Computed values

Within PBEsol, Sc2AgLi (Cmcm) (on the lattice of Sc2AgZn) is found to have an electronic density of states near the Fermi level (within about 0.2 eV) of 1.033 states/eV per atom.